formula & functional & remark & diffusion activation energy along [1$\bar{2}$10], including any defect formation [eV] & diffusion activation energy along [30$\bar{3}$$\bar{2}$], including any defect formation [eV] & activation energy in the easiest direction minus the bulk value [eV] & lowest grain-boundary diffusion activation energy relative to bulk, including the segregation energy [eV] \\
\hline
Ti diffusion along the (10$\bar{1}$3)[1$\bar{2}$10] symmetric tilt grain boundary in hcp Ru & DFT (PBEsol) & the same calculation in r2SCAN missed its lab check & 3.40 & 5.10 & -1.92 & -2.37 \\